magnesium-doped CuGaO2 with a dopant concentration of 10^15.8 cm⁻³, annealed at 775 °C after growth at 1100 °C, an anion share of 1, a copper share of 1 and a hydrogen partial pressure of 10^−2 bar
functional: our DFT code (r2SCAN)
remark: hydrogen from H2 or its compound with the anion, whichever gives it the lower chemical potential
log₁₀(compensating charge density/cm⁻³): 16.17

CuGaS2 with 40% CuAlS2, doped with 10^17.2 cm⁻³ N, grown at 850 °C with anion share 1 and copper share 1
functional: VASP (PBEsol)
log₁₀(compensating charge density/cm⁻³): 17.18
chemical potential excess over saturation: 0.739 eV

WS2 with a MoS2 content of 5% and niobium doping of 10^20.46 cm⁻³, for a growth temperature of 960 °C and an anion share of 0.85
functional: our DFT code (r2SCAN)
remark: an upper limit
log₁₀(compensating charge density/cm⁻³): 12

BAs grown in a hydrogen ambient (10^−2 bar, 750 °C, anion share 1) with Be at a doping level of 10^19.3 cm⁻³ and given a post-growth anneal at 750 °C
functional: our DFT code (r2SCAN)
remark: an upper limit
log₁₀(compensating charge density/cm⁻³): 12